First-principles data

r2SCAN on HSE06 geometries predicts that a vacancy of In in InGaZnO4 in P2/m (Ga and Zn ordered in rows, charge -2, spin 1/2, on the In site with 6 O at a mean 2.19 Å, about Cs symmetry, nucleus: In with 6 O at 2.09 to 2.26 Å, 2.23 Å from the atom with the most spin, mean of 2 alike) has a CQ(¹¹⁵In) of 142 MHz and a spin density integrated over the atom's Voronoi cell of -0.006 electrons.

HSE06 gives Na incorporated on the In sublattice in bixbyite indium sesquioxide in Ia-3 (charge -1, spin 1/2, on the In site with 6 O at a mean 2.18 Å, about C1 symmetry, nucleus: In with 6 O at 2.12 to 2.22 Å, 2.16 Å from the atom with the most spin) (remark: this charge is never the stable one) a CQ(¹¹⁵In) of -96.1 MHz, a η of 0.73, a spin density integrated over the atom's Voronoi cell of -0.008 electrons, a Ns↑ − Ns↓ in the atom's PAW sphere of -0.004 electrons, an integrated p spin density inside the atomic PAW sphere of -0.007 electrons and an atomic d spin population ρd (PAW sphere) of -0.001 electrons.